Computed values

With DFT-PBEsol, we obtain for the neutral point defect $\mathrm{V_{Mg}}$ in magnesium rhodium silicide MgRh$_2$Si in P4/mmm, No. 123 (32-atom cell, from the pure elements) a formation energy of 2.2 eV.